Crystal & Space group & System & Method & Remark & Result \\
\hline
alpha-quartz SiO2 & P3221 & Cr on Si's site, net spin 3 μB at charge -1 and 4 μB at charge -2, in a metastable form at charge -2 & DD-r²SCAN & such values missed their lab check & structural relaxation energy of the q = -1 state from the atomic positions of the q = -2 state 1.63 eV; Huang–Rhys factor S for relaxation in charge state -1 from the geometry of charge state -2 45; effective harmonic phonon energy of the q = -1 potential energy curve in the -1/-2 configuration coordinate diagram 31 meV; structural relaxation energy of the q = -2 state from the atomic positions of the q = -1 state 1.56 eV; Huang–Rhys factor S for relaxation in charge state -2 from the geometry of charge state -1 44; effective harmonic phonon energy of the q = -2 potential energy curve in the -1/-2 configuration coordinate diagram 30 meV \\
monoclinic hafnium(IV) oxide & - & substitutional Ru on the Hf site (Ru$_{\mathrm{Hf}}$), overall spin moment 3 μB when the defect charge is +1, 2 μB when it is 0 & DFT (r2SCAN) & such values missed their lab check & structural relaxation energy of the q = +1 state from the atomic positions of the q = 0 state 0.69 eV; Huang–Rhys factor S for relaxation in charge state +1 from the geometry of charge state 0 14; effective harmonic phonon energy of the q = +1 potential energy curve in the +1/0 configuration coordinate diagram 39 meV; structural relaxation energy of the q = 0 state from the atomic positions of the q = +1 state 0.74 eV; Huang–Rhys factor S for relaxation in charge state 0 from the geometry of charge state +1 15; effective harmonic phonon energy of the q = 0 potential energy curve in the +1/0 configuration coordinate diagram 40 meV \\
diamond cubic Si & Fd-3m & Au on Si's site next to In on Si's site, net spin 2 μB at charge 0 and 1 μB at charge -1 & DD-r²SCAN & the spin is unsure; such values missed their lab check & structural relaxation energy of the q = 0 state from the atomic positions of the q = -1 state 0.13 eV; Huang–Rhys factor S for relaxation in charge state 0 from the geometry of charge state -1 8.8; effective harmonic phonon energy of the q = 0 potential energy curve in the 0/-1 configuration coordinate diagram 14 meV; structural relaxation energy of the q = -1 state from the atomic positions of the q = 0 state 0.13 eV; Huang–Rhys factor S for relaxation in charge state -1 from the geometry of charge state 0 9.0; effective harmonic phonon energy of the q = -1 potential energy curve in the 0/-1 configuration coordinate diagram 14 meV \\
beta-trisilicon tetranitride & P6$_3$/m & substitutional Sb on the Si site (Sb$_{\mathrm{Si}}$), spin magnetic moments of 1 and 0 μB in charge states 0 and -1, respectively, metastable in charge state -1 & DFT (r2SCAN) & one charge is never the lowest (negative U); such values missed their lab check & structural relaxation energy of the q = 0 state from the atomic positions of the q = -1 state 1.09 eV; Huang–Rhys factor S for relaxation in charge state 0 from the geometry of charge state -1 31; effective harmonic phonon energy of the q = 0 potential energy curve in the 0/-1 configuration coordinate diagram 30 meV; structural relaxation energy of the q = -1 state from the atomic positions of the q = 0 state 1.11 eV; Huang–Rhys factor S for relaxation in charge state -1 from the geometry of charge state 0 26; effective harmonic phonon energy of the q = -1 potential energy curve in the 0/-1 configuration coordinate diagram 37 meV \\
4H-SiC & P63mc & interstitial Ti, net spin 1 μB at charge +3 and 2 μB at charge +2 & DD-r²SCAN & such values missed their lab check & structural relaxation energy of the q = +3 state from the atomic positions of the q = +2 state 0.38 eV; Huang–Rhys factor S for relaxation in charge state +3 from the geometry of charge state +2 6.7; effective harmonic phonon energy of the q = +3 potential energy curve in the +3/+2 configuration coordinate diagram 48 meV; structural relaxation energy of the q = +2 state from the atomic positions of the q = +3 state 0.44 eV; Huang–Rhys factor S for relaxation in charge state +2 from the geometry of charge state +3 7.4; effective harmonic phonon energy of the q = +2 potential energy curve in the +3/+2 configuration coordinate diagram 53 meV \\
indium gallium zinc oxide & P2/m & oxygen–indium divacancy (V$_{\mathrm{O}}$–V$_{\mathrm{In}}$), In and O sites in an ordered cation arrangement, the In site with 6 O neighbours (mean distance 2.19 Å), the O site with 3 In + 1 Zn (mean distance 2.12 Å), net moment of 1 μB in charge state 0 and 0 μB in charge state -1 & DFT (r2SCAN) & from an extrapolated curve; such values missed their lab check & structural relaxation energy of the q = 0 state from the atomic positions of the q = -1 state 0.47 eV; Huang–Rhys factor S for relaxation in charge state 0 from the geometry of charge state -1 12 \\
alpha-Al2O3 & R-3c & Os on Al's site, net spin 1 μB at charge -4 and 2 μB at charge -5, in a metastable form at charge -4 & DFT (r2SCAN) & one charge is never the lowest (negative U); the same atoms are lower as another defect; an unsure charge correction; such values missed their lab check & structural relaxation energy of the q = -4 state from the atomic positions of the q = -5 state 1.65 eV; Huang–Rhys factor S for relaxation in charge state -4 from the geometry of charge state -5 48; effective harmonic phonon energy of the q = -4 potential energy curve in the -4/-5 configuration coordinate diagram 28 meV; structural relaxation energy of the q = -5 state from the atomic positions of the q = -4 state 1.97 eV; Huang–Rhys factor S for relaxation in charge state -5 from the geometry of charge state -4 59; effective harmonic phonon energy of the q = -5 potential energy curve in the -4/-5 configuration coordinate diagram 29 meV \\
hexagonal gallium mononitride & - & substitutional Ti on the Ga site (Ti$_{\mathrm{Ga}}$), overall spin moment 0 μB when the defect charge is +1, 1 μB when it is 0 & DFT (r2SCAN) & one charge would lose its carrier to a band; such values missed their lab check & structural relaxation energy of the q = +1 state from the atomic positions of the q = 0 state 0.62 eV; Huang–Rhys factor S for relaxation in charge state +1 from the geometry of charge state 0 9.6; effective harmonic phonon energy of the q = +1 potential energy curve in the +1/0 configuration coordinate diagram 60 meV; effective harmonic phonon energy of the q = 0 potential energy curve in the +1/0 configuration coordinate diagram 53 meV; PL band width W(0 K) for hole capture by the 0 state 0.48 eV \\
hafnium zirconate & Pc & substitutional Pt on the Hf site (Pt$_{\mathrm{Hf}}$), spin magnetic moments of 0 and 1 μB in charge states -2 and -3, respectively, metastable in charge state -3 & DFT (r2SCAN) & one charge is never the lowest (negative U); from an extrapolated curve; such values missed their lab check & structural relaxation energy of the q = -3 state from the atomic positions of the q = -2 state 1.12 eV; Huang–Rhys factor S for relaxation in charge state -3 from the geometry of charge state -2 27 \\